Computed values

Calculations on CuGa5S8 in C2, monoclinic with r2SCAN yield a DOS effective mass m_d* of the conduction band of 0.26 m₀, an effective DOS N_c (T = 300 K) of 3.4e+18 per cm³, an energy offset of the second conduction band from the first of 0.72 eV, a m_h* of 1.5 m₀, a hole DOS effective mass of 3.0 m₀ and an effective density of states in the valence band at room temperature of 1.3e+20 per cm³. Calculations on Sr6CdZr(BO3)6 in R-3 with r2SCAN yield a DOS effective mass m_d* of the conduction band of 1.2 m₀, an effective DOS N_c (T = 300 K) of 3.4e+19 per cm³, an energy offset of the second conduction band from the first of 0.11 eV, a m_h* of 6.8 m₀, a hole DOS effective mass of 9.5 m₀ and an effective density of states in the valence band at room temperature of 7.3e+20 per cm³. Calculations on La3AtO7 in Cmcm with r2SCAN yield a DOS effective mass m_d* of the conduction band of 4.3 m₀, an effective DOS N_c (T = 300 K) of 2.2e+20 per cm³, an energy offset of the second conduction band from the first of 0.39 eV, a m_h* of 1.7 m₀, a hole DOS effective mass of 1.6 m₀ and an effective density of states in the valence band at room temperature of 5.3e+19 per cm³. Calculations on KBe2AlF8 in R-3m with r2SCAN yield a DOS effective mass m_d* of the conduction band of 0.64 m₀, an effective DOS N_c (T = 300 K) of 1.3e+19 per cm³, an energy offset of the second conduction band from the first of 2.29 eV, a m_h* of 17 m₀, a hole DOS effective mass of 28 m₀ and an effective density of states in the valence band at room temperature of 3.8e+21 per cm³. With r2SCAN+U, we obtain for Cs2UTeI5 in I4mm a DOS effective mass m_d* of the conduction band of 6.6 m₀, an effective DOS N_c (T = 300 K) of 4.2e+20 per cm³, a gap to the next-higher conduction band in the same spin channel of 0.00 eV, a m_h* of 1.6 m₀, a hole DOS effective mass of 2.9 m₀ and an effective density of states in the valence band at room temperature of 1.2e+20 per cm³. Calculations on Mn3Fe4V6O24 in P-1 with r2SCAN+U yield a DOS effective mass m_d* of the conduction band of 6.8 m₀, an effective DOS N_c (T = 300 K) of 4.4e+20 per cm³, a gap to the next-higher conduction band in the same spin channel of 0.03 eV, a m_h* of 19 m₀, a hole DOS effective mass of 8.5 m₀ and an effective density of states in the valence band at room temperature of 6.2e+20 per cm³. With r2SCAN+rVV10, we obtain for LiTlCa2Cl6 in R3, rhombohedral a DOS effective mass m_d* of the conduction band of 1.1 m₀, an effective DOS N_c (T = 300 K) of 2.8e+19 per cm³, an energy offset of the second conduction band from the first of 1.16 eV, a m_h* of 4.0 m₀, a hole DOS effective mass of 6.9 m₀ and an effective density of states in the valence band at room temperature of 4.6e+20 per cm³. With r2SCAN, we obtain for Zr2Pt2SnGe in Pm, monoclinic a DOS effective mass m_d* of the conduction band of 2.1 m₀, an effective DOS N_c (T = 300 K) of 7.9e+19 per cm³, an energy offset of the second conduction band from the first of 0.00 eV, a m_h* of 0.76 m₀, a hole DOS effective mass of 2.4 m₀ and an effective density of states in the valence band at room temperature of 9.2e+19 per cm³. Calculations on NaTaN2 in R-3m, rhombohedral with r2SCAN yield a DOS effective mass m_d* of the conduction band of 1.7 m₀, an effective DOS N_c (T = 300 K) of 5.6e+19 per cm³, an energy offset of the second conduction band from the first of 2.82 eV, a m_h* of 0.44 m₀, a hole DOS effective mass of 1.5 m₀ and an effective density of states in the valence band at room temperature of 4.8e+19 per cm³. Calculations on BiSb3Te6 in R3m, rhombohedral with r2SCAN+rVV10 yield a DOS effective mass m_d* of the conduction band of 0.29 m₀, an effective DOS N_c (T = 300 K) of 3.8e+18 per cm³, an energy offset of the second conduction band from the first of 0.09 eV, a m_h* of 0.16 m₀, a hole DOS effective mass of 0.16 m₀ and an effective density of states in the valence band at room temperature of 1.5e+18 per cm³. With r2SCAN+rVV10, we obtain for MgIn2Se4 in Fd-3m, cubic a DOS effective mass m_d* of the conduction band of 0.80 m₀, an effective DOS N_c (T = 300 K) of 1.8e+19 per cm³, an energy offset of the second conduction band from the first of 0.00 eV, a m_h* of 1.5 m₀, a hole DOS effective mass of 6.7 m₀ and an effective density of states in the valence band at room temperature of 4.4e+20 per cm³. Calculations on C7H12O10SZn in Cc, monoclinic with r2SCAN+rVV10 yield a DOS effective mass m_d* of the conduction band of 9.8 m₀, an effective DOS N_c (T = 300 K) of 7.7e+20 per cm³, an energy offset of the second conduction band from the first of 0.12 eV, a m_h* of 34 m₀, a hole DOS effective mass of 15 m₀ and an effective density of states in the valence band at room temperature of 1.4e+21 per cm³. Calculations on LaIn3S6 in P2_1/m, monoclinic with r2SCAN yield a DOS effective mass m_d* of the conduction band of 0.24 m₀, an effective DOS N_c (T = 300 K) of 3e+18 per cm³, an energy offset of the second conduction band from the first of 0.32 eV, a m_h* of 1.4 m₀, a hole DOS effective mass of 3.2 m₀ and an effective density of states in the valence band at room temperature of 1.4e+20 per cm³. With r2SCAN+rVV10, we obtain for LiCaBi in Pnma, orthorhombic a DOS effective mass m_d* of the conduction band of 1.3 m₀, an effective DOS N_c (T = 300 K) of 3.9e+19 per cm³, an energy offset of the second conduction band from the first of 0.00 eV, a m_h* of 0.24 m₀, a hole DOS effective mass of 0.31 m₀ and an effective density of states in the valence band at room temperature of 4.3e+18 per cm³. Calculations on Ag2BeGeO4 in I-4, tetragonal with r2SCAN yield a DOS effective mass m_d* of the conduction band of 0.33 m₀, an effective DOS N_c (T = 300 K) of 4.8e+18 per cm³, an energy offset of the second conduction band from the first of 4.97 eV, a m_h* of 3.5 m₀, a hole DOS effective mass of 14 m₀ and an effective density of states in the valence band at room temperature of 1.3e+21 per cm³. With r2SCAN, we obtain for SrSnO3 in C2/m, monoclinic a DOS effective mass m_d* of the conduction band of 0.35 m₀, an effective DOS N_c (T = 300 K) of 5.2e+18 per cm³, an energy offset of the second conduction band from the first of 2.68 eV, a m_h* of 2.5 m₀, a hole DOS effective mass of 4.8 m₀ and an effective density of states in the valence band at room temperature of 2.6e+20 per cm³. With r2SCAN+U, we obtain for Na3U4O12 in R-3 a DOS effective mass m_d* of the conduction band of 30 m₀, an effective DOS N_c (T = 300 K) of 4.2e+21 per cm³, a gap to the next-higher conduction band in the same spin channel of 0.03 eV, a hole DOS effective mass of 49 m₀, an effective density of states in the valence band at room temperature of 8.6e+21 per cm³ and a VB1–VB2 splitting in the spin channel of the VBM of 0.00 eV. With r2SCAN, we obtain for LiAgGa2Se4 in I-4 a DOS effective mass m_d* of the conduction band of 0.18 m₀, an effective DOS N_c (T = 300 K) of 2e+18 per cm³, an energy offset of the second conduction band from the first of 1.34 eV, a m_h* of 1.1 m₀, a hole DOS effective mass of 1.4 m₀ and an effective density of states in the valence band at room temperature of 4.1e+19 per cm³. With r2SCAN, we obtain for spinel MgGa2O4 a DOS effective mass m_d* of the conduction band of 0.31 m₀, an effective DOS N_c (T = 300 K) of 4.3e+18 per cm³, an energy offset of the second conduction band from the first of 2.79 eV, a m_h* of 3.1 m₀, a hole DOS effective mass of 8.4 m₀ and an effective density of states in the valence band at room temperature of 6.1e+20 per cm³. Calculations on TlBi2ScO6 in R3, rhombohedral with r2SCAN yield a DOS effective mass m_d* of the conduction band of 3.5 m₀, an effective DOS N_c (T = 300 K) of 1.6e+20 per cm³, an energy offset of the second conduction band from the first of 1.22 eV, a m_h* of 3.1 m₀, a hole DOS effective mass of 6.3 m₀ and an effective density of states in the valence band at room temperature of 3.9e+20 per cm³. With r2SCAN+rVV10, we obtain for C2H8Br2N2Zn in Ima2, orthorhombic a DOS effective mass m_d* of the conduction band of 1.5 m₀, an effective DOS N_c (T = 300 K) of 4.7e+19 per cm³, an energy offset of the second conduction band from the first of 0.59 eV, a m_h* of 5.6 m₀, a hole DOS effective mass of 8.0 m₀ and an effective density of states in the valence band at room temperature of 5.7e+20 per cm³. With r2SCAN, we obtain for RbK2DyV2O8 in P-3m1, trigonal a DOS effective mass m_d* of the conduction band of 2.7 m₀, an effective DOS N_c (T = 300 K) of 1.1e+20 per cm³, an energy offset of the second conduction band from the first of 0.00 eV, a m_h* of 3.6 m₀, a hole DOS effective mass of 10 m₀ and an effective density of states in the valence band at room temperature of 8e+20 per cm³. With r2SCAN, we obtain for K2ZnP4O12 in Cc, monoclinic a DOS effective mass m_d* of the conduction band of 0.53 m₀, an effective DOS N_c (T = 300 K) of 9.6e+18 per cm³, an energy offset of the second conduction band from the first of 1.82 eV, a m_h* of 5.9 m₀, a hole DOS effective mass of 6.6 m₀ and an effective density of states in the valence band at room temperature of 4.3e+20 per cm³. Calculations on C15H14F2O3S in P-1 with r2SCAN+rVV10 yield a DOS effective mass m_d* of the conduction band of 13 m₀, an effective DOS N_c (T = 300 K) of 1.2e+21 per cm³, an energy offset of the second conduction band from the first of 0.00 eV, a m_h* of 20 m₀, a hole DOS effective mass of 11 m₀ and an effective density of states in the valence band at room temperature of 9.6e+20 per cm³.